* NaCl-type RaO (1 1 0) surface, thickness t = 16.0 Å: DFT-r2SCAN IP 2.5 eV
* Li2UMo2O10 [P-1], neutral O vacancy (site 4 of 5), 30-atom cell, from the pure elements: DFT-r2SCAN formation enthalpy 5.0 eV
* Zr3SiO (1 0 0) surface [Cmcm, #63], thickness t = 5.2 Å: HSE12s (remark: doubtful: it includes the strain energy of another functional's geometry) surface energy per unit area 2.0 J m⁻²
* Mg4RhAg3 [P4/mmm]: DFT-r2SCAN (remark: doubtful: the k-mesh, or the interpolation on it, may be too coarse) unit-cell parameter a 3.216 Å, length of lattice vector c 13.24 Å